Computed values

At the r2SCAN+rVV10 level, the etch step (*Ge)GeF3 + HF(g) + HF(g) → *GeH + GeF4(g) + HF(g) (HF breaking the last Ge-Ge back bond, with a second HF as the proton's relay; once the site has reacted with 2 HF) on Ge(111), with one H on each top Ge atom (1.25 nm² cell) (remark: may include the relief of strain in an etched pit; other bonds change too; the product probably lies well above its usual form) shows a length of the new Ge-H bond in the product of 1.81 Å.